Compound & Space group & Case & Method & Remark & Result \\
\hline
a-InZnO (In:Zn = 1:1) & - & Zn atom (neighbours O at 2.04, 2.06, 2.17 and 2.21 Å; H at 1.65 Å; nearest metal Zn at 2.96 Å; 1.65 Å from the defect) at interstitial H (charge -1; as H on metal; nearest metals Zn at 1.7 Å, Zn at 1.8 Å, In at 2.8 Å, Zn at 2.9 Å and Zn at 3.1 Å) & LAK ΔSCF on r2SCAN geometries & not checked against measurements; a learned potential made the glass; usually not the lowest form at this charge; without the cell's charged background, about 0.2 eV higher per unit of positive charge & core-level Zn 2p binding-energy shift (relative to its element's mean in the defect-free film) -0.10 eV \\
surface-fluorinated ($\bar{1}$11)-oriented monoclinic HfO$_{2}$ (fluorine areal density 18.3 nm⁻²) & - & N atom (bonded to 2 C and Si, and to Hf of the surface) of intact adsorbed SiMe3(NMe2), coverage 0.76 × 10¹⁴ cm⁻² & r2SCAN+rVV10 & the surface is metastable, as it has a lower form; a bond of the surface opens & bond length N-C 1.50 Å; bond length N-Si 1.85 Å; bond length N-Hf (to the surface) 2.28 Å; height above the adsorbate-free surface's top heavy atom 2.0 Å \\
SiO$_{2}$ (amorphous, Si-CH$_{3}$ coverage 4.1 nm⁻²) & - & surface C atom (bonded to 3 H; 1.0 Å below the adsorbate-free surface's top heavy atom) beside reacted atomic F (bonded to the surface, from which CH3 came loose), coverage 0.69 × 10¹⁴ cm⁻² & PBEsol ΔSCF on r2SCAN+rVV10 geometries & its lab check passed, but had no case like this; one small patch, and a learned potential made the glass; other products may be lower; less sure, as electrons probably drifted into a level that the hole pulls down; about the mean of a spin-split line & core-level C 1s binding energy (from the vacuum level of the adsorbate-free surface, calibrated to one measured line) 290.26 eV \\
gas-phase silylation Sc(MeCp)3 + SiH4 → Sc(MeCp)2(SiH3) + MeCpH & - & MeCpH: 1-methylcyclopentadiene & ωB97X-D3(BJ) & - & activation entropy at 298 K and 1 bar (from separated reactants, singlet path) -153.2 J/(mol K); zero-point contribution to the activation enthalpy (from separated reactants, singlet path) 1.7 kJ/mol \\
diamond cubic elemental silicon & Fd$\bar{3}$m & substitutional Rh dopant ($\mathrm{Rh_{Si}}$), total magnetization (μB): 1 for q = 0, 0 for q = -1 & hybrid DFT (HSE06) & such values missed their lab check & emission width at 0 K (hole capture at charge -1) 0.13 eV \\
gaseous HONH & - & - & ωB97M-V//ωB97X-D3(BJ) & not checked against measurements & adiabatic ionization energy 9.48 eV \\
a Si dangling bond (backed by three O) near the interface of SiO2 on Si0.5Ge0.5(001) strained to Si & - & 3.6 Å into the amorphous SiO2 from interface 2, total charge 0, reaction: Si• + H2 → Si-H + H & DFT (r2SCAN) & one path at one site in one model; the same calculation in HSE06 missed its lab check & forward barrier 0.46 eV; reverse barrier 0.07 eV; reaction energy (final less initial state) 0.39 eV \\
amorphous InGaZnO$_{4}$ quenched at 270 K/ps & - & O atom (neighbours Ga at 1.84 Å (which has 4 O), Ga at 1.90 Å (5 O), In at 2.13 Å (4 O); 3.03 Å from the defect) at interstitial H (charge -1; as H on metal; nearest metals In at 1.7 Å, Zn at 3.0 Å, Ga at 3.2 Å, Zn at 3.4 Å and Zn at 3.5 Å) & DFT (r2SCAN) & such values missed their lab check; a learned potential made the glass; usually not the lowest form at this charge & quadrupole coupling C_Q of ¹⁷O 6.39 MHz; field-gradient asymmetry η 0.17 \\